{"formula": "Ti2SSeTe2", "sg": "R3m", "xc": "r²SCAN+rVV10", "electron effective mass [electron masses]": 0.98}
{"formula": "RbMgAsBr5Cl", "sg": "P1", "xc": "r²SCAN", "electron effective mass [electron masses]": 1.50}
{"formula": "ZnSe2C2O6F6", "sg": "R-3, #148", "xc": "HSE06+D3(BJ)", "electron effective mass [electron masses]": 0.93}
{"formula": "SrMgTe2", "sg": "R-3m, #166", "xc": "GGA-PBEsol", "electron effective mass [electron masses]": 0.36}
{"formula": "Ba3La3YO9", "sg": "R3", "xc": "r²SCAN+D3(BJ)", "electron effective mass [electron masses]": 0.59}
{"formula": "Na3CuAgAuC6", "sg": "Cm, #8", "xc": "GGA-PBEsol", "electron effective mass [electron masses]": 0.31}
{"formula": "Ba3BN3", "sg": "P4/mmm, #123", "xc": "GGA-PBEsol", "electron effective mass [electron masses]": 0.36}
{"formula": "Mg2Zn4S2TeSe3", "sg": "C2, #5", "xc": "MGGAC", "electron effective mass [electron masses]": 0.23}
{"formula": "CSi9", "sg": "I-4, #82", "xc": "TASK", "electron effective mass [electron masses]": 0.26}
{"formula": "Zn3MoO6", "sg": "R-3, #148", "xc": "r²SCAN+rVV10", "electron effective mass [electron masses]": 1.03}
{"formula": "MgCdZn3O5", "sg": "R3m", "xc": "GGA-PBEsol", "electron effective mass [electron masses]": 0.14}
{"formula": "FrCs4HBr4", "sg": "I4/m", "xc": "r²SCAN", "electron effective mass [electron masses]": 0.62}
{"formula": "ZnInGaTe4", "sg": "I-4, #82", "xc": "r²SCAN", "remark": "doubtful", "electron effective mass [electron masses]": 0.14}
{"formula": "Cs2BaCl2Br2", "sg": "I4/mmm", "xc": "mBEEF", "electron effective mass [electron masses]": 0.47}
{"formula": "TiIrCdAl", "sg": "F-43m, #216", "xc": "GGA-PBEsol", "electron effective mass [electron masses]": 1.57}
{"formula": "K2Li2SSe", "sg": "P4mm, #99", "xc": "BLYP", "electron effective mass [electron masses]": 0.31}
{"formula": "In3P2As", "sg": "Pmm2, #25", "xc": "GGA-PBEsol", "remark": "doubtful: the gap is so narrow that the bands may be inverted", "electron effective mass [electron masses]": 0.02}
{"formula": "La4C4S3O", "sg": "Cm", "xc": "LDA", "electron effective mass [electron masses]": 2.42}
{"formula": "MgZn3S2Te2", "sg": "Amm2, #38", "xc": "r²SCAN", "electron effective mass [electron masses]": 0.18}
{"formula": "CsLiSO4", "sg": "F-43m, #216", "xc": "v2-sregTM", "electron effective mass [electron masses]": 0.61}
{"formula": "SrPtO3", "sg": "Cmcm, #63", "xc": "WC", "electron effective mass [electron masses]": 1.25}
{"formula": "Sr2ZnCdO2Se2", "sg": "Cm, #8", "xc": "GGA-PBEsol", "electron effective mass [electron masses]": 0.21}
{"formula": "ZnAlInO4", "sg": "Imma, #74", "xc": "r²SCAN+D4", "electron effective mass [electron masses]": 0.28}
{"formula": "RbKPb2S3", "sg": "Cm", "xc": "r²SCAN+SOC", "electron effective mass [electron masses]": 0.52}
{"formula": "BaCaAuP", "sg": "F-43m, #216", "xc": "r²SCAN", "electron effective mass [electron masses]": 0.17}
{"formula": "CdZn3TeS3", "sg": "Amm2", "xc": "r²SCAN", "electron effective mass [electron masses]": 0.16}
{"formula": "Ba2ScNaO4", "sg": "P4/mmm, #123", "xc": "r²SCAN+D3(BJ)-ATM", "electron effective mass [electron masses]": 0.51}
{"formula": "ZnGa2SnN4", "sg": "I-42m, #121", "xc": "GGA-PBEsol", "electron effective mass [electron masses]": 0.09}
{"formula": "Pb3Hf2ZrO9", "sg": "P3m1, #156", "xc": "GGA-PBEsol", "electron effective mass [electron masses]": 0.35}
{"formula": "LiBeP", "sg": "P4/nmm, #129", "case": "+1.5% axial strain along [001] at fixed cross-section", "xc": "mBJ", "electron effective mass [electron masses]": 0.35}
{"formula": "Na2TlTaSe4", "sg": "I-42m, #121", "xc": "r²SCAN", "electron effective mass [electron masses]": 1.04}
{"formula": "Al2TeSe4", "sg": "I4/m, #87", "xc": "AK13", "electron effective mass [electron masses]": 0.84}